Calculated properties

At the DFT-PBEsol level, orthorhombic Ti2SrCaO6 in Amm2 (at the lattice parameters of CaSrZr2O6) shows a mean NN distance of 1.988 Å and a mean Ti-site bond distance (CN = 6) of 2.087 Å.